Computed values

amorphous HfO2 with 6.7 OH per 100 Å² of surface, reaction Hf(NEtMe)4 → HfC12H32N4(H)* (in which the surface's O-H bond parts, with what it took from the surface in brackets; Hf(NEtMe)4 = tetrakis(ethylmethylamido)hafnium) at a full inhibitor layer of butylphosphonic acid (bound by BuPO3H2 + OH* → PC4H10O3* + H2O; 3.3 per nm²), less one molecule per cell,, in-plane cell area 1.19 nm², pressure of the gas 10 Pa by transition-state theory on ωB97M-V//r²SCAN+rVV10 (remark: not checked against measurements; from a constrained structure, not a true saddle; one patch of a glass that a learned potential made; the product can fall back, so it assumes a further step that takes 1 s; with estimated vibrations) -> log₁₀ of the net reaction rate per surface site (s⁻¹) at 250 °C, side reactions ignored 1.7, log₁₀ of the net reaction rate per surface site (s⁻¹) at 350 °C, side reactions ignored -1.5
bare Co(0001), reaction C2H5O* → C2H5* + O* at a full inhibitor layer of ethanol (bound by EtOH → C2H5O* + ½ H2; 5.4 per nm²), 1.47 nm² cell by r²SCAN+rVV10 (remark: this method missed its lab check on layers' densities and losses) -> Ea 1.45 eV
pristine Ru(0001), reaction HfCl4 → HfCl4* (between the inhibitors) at a full inhibitor layer of (dimethylamino)dimethyl(octyl)silane (bound by SiMe2(nOct)(NMe2) → SiC12H28N* + ½ H2; 1.9 per nm²), less one molecule per cell,, slab cell with a surface area of 1.57 nm² by r²SCAN+rVV10 (remark: not checked against measurements; the inhibitors move aside, over an unknown barrier; the reference layer relaxed to a lower form; the top may be a constrained point on the way into the layer) -> transition-state level, with the zero of energy at the separated reactants -0.72 eV
clean TiN(100) surface, reaction W(CO)6 → W(CO)5* + CO* at a full inhibitor layer of aniline (bound by aniline → C6H6N* + ½ H2; 4.5 per nm²), slab cell with a surface area of 1.78 nm² by optB88-vdW//r²SCAN+rVV10 (remark: not checked against measurements; an unconfirmed saddle; its electronic state is in doubt) -> barrier height measured from the adsorbed state 2.29 eV
pristine Cu(111), reaction HfCp(OMe)3 → Hf(C5H5)(OMe)2* + OMe* (HfCp(OMe)3 = (cyclopentadienyl)trimethoxohafnium) at a full inhibitor layer of aniline (bound by aniline → C6H6N* + ½ H2; 5.4 per nm²), slab cell with a surface area of 1.48 nm² by r²SCAN+rVV10 (remark: not checked against measurements; a structure isn't fully relaxed; a surface atom is drawn up, over an unknown barrier; from a constrained structure, not a true saddle) -> transition-state level, with the zero of energy at the separated reactants 2.78 eV, barrier height measured from the adsorbed state 3.31 eV, ΔE‡ shift of the TS level by the inhibitor (inhibited − uninhibited, best site on each) 3.53 eV
amorphous SiO2 with 4.1 OH per 100 Å² of surface, reaction O-H* + Ru(EtCp)2 → O-Ru(EtCp)* + EtCpH (Ru(EtCp)2 = bis(ethylcyclopentadienyl)ruthenium) at a full inhibitor layer of (tert-butyl)(dimethylamino)dimethylsilane (bound by SiMe2(tBu)(NMe2) + H* → SiC6H15* + C2H7N; 2.1 per nm²), in-plane cell area 1.45 nm², pressure of the gas 10 Pa by transition-state theory on r²SCAN+rVV10 (remark: not checked against measurements; an unconfirmed saddle; one patch of a glass that a learned potential made; the separated products may be too high; the slab has a lower form; with estimated vibrations) -> log₁₀ of the net reaction rate per surface site (s⁻¹) at 150 °C, side reactions ignored -23.1, log₁₀ of the net reaction rate per surface site (s⁻¹) at 250 °C, side reactions ignored -19.3, log₁₀ of the net reaction rate per surface site (s⁻¹) at 350 °C, side reactions ignored -16.7
Ge(100)-p(2×2) (bare surface, buckled dimers), reaction Si2H6 → SiH3* + SiH3*, in-plane cell area 1.28 nm², pressure of the gas 10 Pa by transition-state theory on rev-vdW-DF2//r²SCAN+rVV10 (remark: this method missed its lab check on sticking probabilities; a higher saddle may lie on the way; a lower path may exist; an unconfirmed saddle; the product may have a lower form; with estimated vibrations) -> log₁₀ of the net reaction rate per surface site (s⁻¹) at 150 °C, side reactions ignored -4.5, log₁₀ of the net reaction rate per surface site (s⁻¹) at 250 °C, side reactions ignored -3.7, log₁₀ of the net reaction rate per surface site (s⁻¹) at 350 °C, side reactions ignored -3.0, log₁₀ of the net reaction rate per surface site (s⁻¹) at 450 °C, side reactions ignored -2.7
bare tetragonal W2N(001), β-Mo2N-type, reaction Ru(EtCp)2 → C14H17Ru* + H* (by C-H scission, on the surface's metal atoms; Ru(EtCp)2 = bis(ethylcyclopentadienyl)ruthenium), slab cell with a surface area of 1.46 nm² by RPBE//r²SCAN+rVV10 (remark: r2SCAN+rVV10 missed its lab check on barriers; crowded by its periodic images; its electronic state is in doubt; the slab has a lower form) -> transition-state level, with the zero of energy at the separated reactants -0.13 eV